Calculated properties

crystal & symmetry & system & theory & ε⊥ (normal to the (001) plane) [%] \\
\hline
GaAlN₂ & P4/nmm & -0.8% biaxial strain parallel to (001) & DFT-r2SCAN & 0.702 \\
KGaSnS₄ & I4̄ & -0.75% biaxial strain parallel to (001) & DFT-r2SCAN & 0.880 \\
CeSnO₄ & P4/mmm & -4.5% biaxial strain parallel to (001) & DFT-HSE06 & 2.314 \\
magnesium boronitride & P4/mmm & -1.6% biaxial strain parallel to (001) & DFT-r2SCAN & 0.605 \\
SnGeSi₆ & P4̄2m & -1.2% biaxial strain parallel to (001) & DFT-r2SCAN & 0.890 \\
In2GaP2As & I-4m2 & -1.5% biaxial strain in the (001) plane & DFT-r2SCAN & 1.473 \\
BeZn₃Te₄ & I4̄2m & +1% biaxial strain parallel to (001) & DFT-r2SCAN & -1.025 \\
SnSi₂ & I4₁/amd & -0.75% biaxial strain parallel to (001) & DFT-r2SCAN & 0.573 \\
TiAl3-type VPd₃ & - & +2% biaxial strain parallel to (001) & DFT-r2SCAN & -2.103 \\
dicobalt boride & I4/mcm & -0.8% biaxial strain parallel to (001) & DFT-r2SCAN & 0.770 \\